PBEsol run on cubic Ba2ZrTaO6 (Fm-3m), substitutional Hf impurity at the Zr site (Hf_Zr), 1 out of 4 (remark: doubtful) finished: density of states within about 0.4 eV of the Fermi energy = 0.179 states/eV per atom